Computed values

[rev-vdW-DF2] kaolinite (H4Al2Si2O9), two-dimensional (2D) nanosheet, 1-layer: calculated lowest direct band-gap energy E_dir = 4.126 eV